| compound | space group | case | theory | workfunction [eV] |
|---|---|---|---|---|
| hexagonal In₂Na | P6/mmm | (101̄1) face, 11.1 Å thick film | PBE+D3 | 3.3 |